First-principles data

Q: What does ωB97X-D3(BJ) give for the protonolysis reaction WH(O)F3(g) + H2(g) → WH2(O)F2(g) + HF(g)?
A: The W-H bond length in the first product (bond formed by the reaction) is 1.69 Å, the Mayer bond order of the new W-H bond in the first product is 0.95, the Hirshfeld partial charge on the W atom of the first product is 0.80 e, the interatomic distance R(H-F) of the newly created bond in the second product is 0.93 Å and the Mayer bond order (MBO) of the newly formed H–F bond in the second product is 0.97.

Q: What does r²SCAN+rVV10 on rescaled rev-vdW-DF2 geometries give for subsurface N interstitial in Ru(10-10) (N coverage 4.3 atoms/nm² (3 per cell), most weakly bound atom at its most stable subsurface site within 2.15 Å of the surface, the rest staying adsorbed) (remark: the same calculation in rev-vdW-DF2 missed its lab check on pure metals)?
A: The E − E(N on surface) is 1.56 eV.

Task: estimate the rev-vdW-DF2 result for adsorbed H2 on Si-terminated NiSi2(111) carrying 13.0 pre-adsorbed Ni per nm² (in-plane cell area 1.15 nm²).
Answer: shortest H–Ni bond length between adsorbate and surface 1.64 Å and hydrogen–hydrogen bond length in the adsorbate 0.84 Å

Task: estimate the DFT-r2SCAN result for an O atom (bonded to 3 Ga; 2.68 Å from the defect) (the higher in coupling of 2 such) at an O vacancy with one H 2.5 Å away (charge -1; as H on metal; the missing O was bonded to 3 Ga; the metals nearest to the vacant site are Ga at 1.1 Å, Ga at 1.6 Å, Ga at 2.5 Å, Ga at 3.1 Å and Ga at 3.4 Å) in amorphous Ga2O3 (remark: such values missed their lab check; a learned potential made the glass; metals trap two of the electrons).
Answer: ¹⁷O quadrupole coupling constant (C_Q) 5.36 MHz and η (EFG) 0.59

Q: What does DFT-r2SCAN give for an O atom (bonded to 2 Ga and 1 Zn; 2.48 Å from the defect) at interstitial H (charge -1; as H on metal; nearest metals Zn at 1.6 Å, Ga at 1.8 Å, Zn at 2.4 Å, Ga at 3.0 Å and Zn at 3.1 Å) in amorphous Ga-Zn oxide (Ga:Zn = 1:1) (remark: not checked against measurements; a learned potential made the glass; usually not the lowest form at this charge; without the cell's charged background, about 0.2 eV higher per unit of positive charge; with the core hole its sign may differ)?
A: The ΔE_B(O 1s, initial state) with respect to the pristine-film O average is -0.67 eV and the ΔE_B(O 1s, initial state) with respect to the same site in the defect-free cell is -0.22 eV.

Task: estimate the LC-ωPBE-D3(BJ)/SMD//B3LYP-D4 result for the aqueous cleavage of the Ge-F bond of Ge(OH)3-F by F⁻ (3 further explicit waters, etchant at 1 mol/L, associative path) (remark: this method missed its lab check; the change with temperature is unreliable).
Answer: base-10 logarithm of the per-bond Eyring rate in s⁻¹ at 80 °C and an etchant concentration of 1 mol L⁻¹ 6.9

Q: What does r²SCAN molecular dynamics give for a recoiling N atom in Si3N4 (β-Si3N4 structure, on a threefold axis, bonded to 3 Si, 182-atom cell at 0 K, kicked about 3° off [10-10], 6° from pointing at a bonded neighbour, on a line that passes 0.2 Å from the Si atom 1.7 Å ahead)?
A: The peak kinetic energy of any non-PKA atom (11.9 eV recoil) is 6.0 eV, the peak kinetic energy of any non-PKA atom (14.3 eV recoil) is 7.7 eV, the peak kinetic energy of any non-PKA atom (17.2 eV recoil) is 9.5 eV, the peak kinetic energy of any non-PKA atom (20.6 eV recoil) is 11.8 eV, the peak kinetic energy of any non-PKA atom (24.8 eV recoil) is 14.7 eV and the peak kinetic energy of any non-PKA atom (29.7 eV recoil) is 18.1 eV.

Q: What does rev-vdW-DF2 give for an ordered monolayer of C6H6O (R-OH → RO* + H*, R = phenyl, H* on a surface anion) on clean monoclinic WO3(001) (2-molecule cell, 3.69 molecules/nm²) (remark: this kind of calculation missed its lab check; such tilts were far too large; protons moved, so the layer isn't quite the equation's product)?
A: The average angle between the molecular tails and the surface normal is 38 °.

Q: What does r²SCAN on HSE06 geometries give for the W_Hf–Y_Hf complex in HfZrO4 (No. 7) (polar orthorhombic phase, Hf and Zr in alternate (001) planes, charge 0, spin 1/2, about C1 symmetry, nucleus: Zr with 7 O at 2.03 to 2.27 Å, 3.49 Å from the atom with the most spin) (remark: hardly checked against measurements for such a metal; the isotropic part lacks core polarization; in a test radical the isotropic part was over 25% off the all-electron value)?
A: The ⁹¹Zr anisotropic hyperfine coupling constant b (A∥ = a + 2b) is 0.33 MHz.

Q: What does rev-vdW-DF2 give for the band of the O-H stretch of OH bonded to Hf (the highest in wavenumber of 3 such; one mode per cell) at the reacting site after the step O-HfCl(OH)2* + H2O → O-Hf(OH)3* + HCl (earlier: HfCl4 binds at O-H and loses Cl as HCl, then H2O replaces the grafted group's Cl with OH, releasing HCl (twice)) on α-cristobalite SiO2(101) with 4.9 single silanols per nm² (1.6 nm² cell) (remark: such values missed their lab check in r2SCAN+rVV10; the product may have lower forms)?
A: The harmonic frequency is 3804 cm-1.

Task: estimate the PBEsol on HSE06 geometries result for Ni_B in zinc-blende BN (charge +1, spin 1, about Cs symmetry, nucleus: Ni with 4 N at 1.77 Å, part of the defect and with the most spin) (remark: not checked against measurements).
Answer: nuclear quadrupole coupling constant e²qQ/h of ⁶¹Ni 42.9 MHz

Q: What does HSE06 on r²SCAN geometries give for an O atom (bonded to 2 In and 1 Ga at 1.91 to 2.13 Å) in amorphous In-Ga-O with In:Ga = 1:1 (pristine structure from quench run 5) (remark: such values missed their lab check; a learned potential made the glass)?
A: The ¹⁷O quadrupole coupling constant (C_Q) is 6.19 MHz.